DFT results

ZrHfGe2O8 (space group P-4m2, #115) / MACE-MPA-0 (machine-learned potential) (remark: without LO-TO splitting) / highest zone-center phonon: 695 cm⁻¹
cobalt nickel silicide (CoNi3Si4) (space group Pm, #6), +3% axial strain in the [010] direction / DFT-LDA / density of states within about 0.2 eV of the Fermi level: 0.295 states/eV per atom
Ge2C (space group Fd-3m) / GFN1-xTB (tight binding) / bulk modulus: 74 GPa
indium gallium aluminum nitride (InGa3AlN5) (space group R3m, #160) / DFT-LDA / computed band gap: 0.91 eV
ordered Sn0.125Ge0.625Si0.25 (space group P3m1, #156), 10% unlike-species pairs, P3m1 ordering / SCAN / computed band gap: 0.00 eV
cobalt palladium silicide (Co3PdSi8) (space group Pmmm, #47) / GFN1-xTB (tight binding) / volume: 14.4 Å³ per atom
Mo4S3Se4Te (space group Cm, #8), -1.6% axial strain in the [010] direction / PBE+D3(BJ) / computed band gap: 0.52 eV
gold copper germanide (AuCu3Ge4) (space group P2/m, #10) / GGA-PBEsol / volume: 16.1 Å³ per atom
niobium titanium oxide (NbTi3O8) (space group P2/m, #10), +0.5% equibiaxial strain in (010) / GGA-PBEsol / longest distance from Ti to its first shell of neighbours: 2.018 Å / strain normal to the (010) plane: -0.353 %
SnGeTiSiO8 (space group Imm2, #44), cell parameters taken from SnGeHfSiO8 / r²SCAN / computed smallest direct gap: 2.188 eV
gallium aluminum antimonide (Ga2AlSb3) (space group I-4m2, #119) / MACE-MPA-0 (machine-learned potential) / shear modulus (Hill average): 25.60 GPa / Young's modulus (Hill average): 65.70 GPa / elastic constant C11: 91.93 GPa / elastic constant C12: 20.36 GPa / elastic constant C13: 39.73 GPa / elastic constant C33: 71.01 GPa
InCuP2Se6, two-dimensional crystal, -2% uniaxial strain along the shortest lattice vector / GGA-PBEsol (remark: doubtful: the cell may not be fully relaxed) / ionization energy: 4.95 eV